MnVB4 (P-6m2, hexagonal) was studied in DFT (r2SCAN), where its calculated band gap equals 0.00 eV.

Within r2SCAN+rVV10, perovskite VKF3 is found to have a calculated band gap of 2.19 eV.